{"compound": "TiCo₂Al₂ intermetallic", "space_group": "I4mm, tetragonal", "system": "(1 1 0) facet, t_film = 7.9 Å", "method": "MACE-MPA-0 (machine-learned potential)", "γ_surf [J m⁻²]": 1.85}
{"compound": "BaSiN₂", "space_group": "Cmce, orthorhombic", "system": "(0 0 1) facet, t_film = 11.5 Å", "method": "PBE", "γ_surf [J m⁻²]": 1.25}
{"compound": "L10 CuAu", "space_group": "P4/mmm, tetragonal", "system": "(1 1 0) facet, t_film = 12.1 Å", "method": "EAM (force field)", "γ_surf [J m⁻²]": 1.42}
{"compound": "Ge₂Sb₂Te₅", "space_group": "P1̄, triclinic", "system": "(1 1 0) facet, t_film = 10.1 Å", "method": "PBEsol", "γ_surf [J m⁻²]": 0.24}
{"compound": "CaZrSi2", "space_group": "Amm2", "system": "(010) surface, 6.1 Å film", "method": "MACE-MPA-0 (machine-learned potential)", "γ_surf [J m⁻²]": 1.37}
{"compound": "Na4H3F", "space_group": "P4/mmm", "system": "(110) surface, 4.8 Å film", "method": "PBE", "γ_surf [J m⁻²]": 0.21}
{"compound": "RhNiAl₂ intermetallic", "space_group": "P4/mmm, tetragonal", "system": "(1 1 0) facet, t_film = 4.1 Å", "method": "MACE-MPA-0 (machine-learned potential)", "γ_surf [J m⁻²]": 1.72}
{"compound": "ordered Sc₀.₅Ga₀.₅N", "space_group": "P3m1, trigonal", "system": "(112̄0) facet, t_film = 6.7 Å", "method": "PBEsol", "γ_surf [J m⁻²]": 1.46}
{"compound": "TiIrO₄ (titanium iridium oxide)", "space_group": "P2₁/c, monoclinic", "system": "(0 1 0) facet, t_film = 7.3 Å", "method": "PBEsol", "γ_surf [J m⁻²]": 1.65}
{"compound": "ordered CdSe₀.₂Te₀.₈", "space_group": "R3m, rhombohedral", "system": "(0 1 0) facet, t_film = 4.5 Å", "method": "SevenNet-l3i5 (machine-learned potential)", "γ_surf [J m⁻²]": 0.15}
{"compound": "InCu₃O₂ (indium copper oxide)", "space_group": "P2, monoclinic", "system": "(1 0 0) facet, t_film = 9.1 Å", "method": "PBEsol", "γ_surf [J m⁻²]": 0.47}
{"compound": "β-Ga2O3", "space_group": "C2/m", "system": "(100) surface, 11.9 Å film", "method": "LDA", "remark": "doubtful: it includes the strain energy of another functional's geometry", "γ_surf [J m⁻²]": 0.88}
{"compound": "Ti₃CN₂", "space_group": "P3̄m1, trigonal", "system": "(101̄0) facet, t_film = 10.4 Å", "method": "PBEsol", "γ_surf [J m⁻²]": 3.35}
{"compound": "CuO (copper oxide)", "space_group": "P4₂/mmc, tetragonal", "system": "(1 0 1) facet, t_film = 7.6 Å", "method": "vdW-DF2", "remark": "doubtful: it includes the strain energy of another functional's geometry", "γ_surf [J m⁻²]": 0.73}
{"compound": "alpha-WB", "space_group": "I41/amd", "system": "(110) surface, 5.6 Å film", "method": "r²SCAN", "remark": "doubtful: it includes the strain energy of another functional's geometry", "γ_surf [J m⁻²]": 2.69}
{"compound": "TeS₃", "space_group": "Im3̄m, cubic", "system": "(1 1 1) facet, t_film = 6.4 Å", "method": "MACE-MPA-0 (machine-learned potential)", "γ_surf [J m⁻²]": -0.20}
{"compound": "MoIr₃ intermetallic", "space_group": "Pm3̄m, cubic", "system": "(1 1 1) facet, t_film = 6.7 Å", "method": "PET-MAD-S 1.6 (machine-learned potential)", "γ_surf [J m⁻²]": 2.75}
{"compound": "reidite (ZrSiO₄)", "space_group": "I4₁/a, tetragonal", "system": "(0 0 1) facet, t_film = 8.0 Å", "method": "PBE", "γ_surf [J m⁻²]": 0.84}
{"compound": "ZrSiC₂", "space_group": "P6₃mc, hexagonal", "system": "(101̄0) facet, t_film = 8.5 Å", "method": "LDA", "remark": "doubtful: it includes the strain energy of another functional's geometry", "γ_surf [J m⁻²]": 1.47}
{"compound": "L12 TiCo3", "space_group": "Pm-3m", "system": "(111) surface, 8.2 Å film", "method": "SevenNet-l3i5 (machine-learned potential)", "γ_surf [J m⁻²]": 1.78}
{"compound": "ordered Ga₀.₂Al₀.₈As", "space_group": "I4̄, tetragonal", "system": "(1 0 0) facet, t_film = 4.5 Å", "method": "PBEsol", "γ_surf [J m⁻²]": 1.30}
{"compound": "Cu₂O (copper oxide)", "space_group": "Pn3̄m, cubic", "system": "(1 1 1) facet, t_film = 9.8 Å", "method": "SevenNet-l3i5 (machine-learned potential)", "γ_surf [J m⁻²]": 0.80}
{"compound": "WIrO4", "space_group": "P-421m", "system": "(100) surface, 4.6 Å film", "method": "PBEsol", "γ_surf [J m⁻²]": 1.38}
{"compound": "Ag₂S (silver sulfide)", "space_group": "Cmcm, orthorhombic", "system": "(0 1 0) facet, t_film = 13.9 Å", "method": "vdW-DF-cx", "remark": "doubtful: it includes the strain energy of another functional's geometry", "γ_surf [J m⁻²]": 0.42}
{"compound": "NaCrSe₂ (sodium chromium selenide)", "space_group": "R3̄m, rhombohedral", "system": "(112̄0) facet, t_film = 5.6 Å", "method": "SevenNet-l3i5 (machine-learned potential)", "γ_surf [J m⁻²]": 0.59}
{"compound": "PtGe₂ (platinum germanide)", "space_group": "Pnnm, orthorhombic", "system": "(0 1 0) facet, t_film = 9.3 Å", "method": "PBEsol", "γ_surf [J m⁻²]": 1.33}
{"compound": "L12 Cu₃Pd", "system": "(1 1 1) facet, t_film = 6.3 Å", "method": "PBE", "remark": "doubtful: it includes the strain energy of another functional's geometry", "γ_surf [J m⁻²]": 1.25}
{"compound": "V₂WC₃ (vanadium tungsten carbide)", "space_group": "P6̄2c, hexagonal", "system": "(101̄0) facet, t_film = 12.8 Å", "method": "PET-MAD-S 1.6 (machine-learned potential)", "γ_surf [J m⁻²]": 3.64}
{"compound": "hcp Cu", "system": "(101̄1) facet, t_film = 9.8 Å", "method": "PET-OMat-S (machine-learned potential)", "γ_surf [J m⁻²]": 1.52, "measured": "Cu (fcc, Fm-3m): mean surface energy 1.75 J/m²"}
{"compound": "C54 TiSi₂", "system": "(0 0 1) facet, t_film = 10.6 Å", "method": "PW91", "remark": "doubtful: it includes the strain energy of another functional's geometry", "γ_surf [J m⁻²]": 1.80}
{"compound": "FeB-type TiSi", "space_group": "Pnma", "system": "(010) surface, 3.6 Å film", "method": "PBE", "γ_surf [J m⁻²]": 1.94}
{"compound": "NbW₂CrP₂ (niobium tungsten chromium phosphide)", "space_group": "P4mm, tetragonal", "system": "(1 1 0) facet, t_film = 4.5 Å", "method": "PBE", "remark": "doubtful", "γ_surf [J m⁻²]": 1.70}